First-principles data

r2SCAN run on P segregating to the (213̄1) twin boundary of hexagonal close-packed Ru, solute swapped for a Ru atom 0.9 Å from the plane of the boundary, one per 0.93 nm² of boundary area (remark: this method missed its lab check) finished: dopant or impurity segregation energy, bulk Ru substitutional site as zero (negative if trapped) = -1.84 eV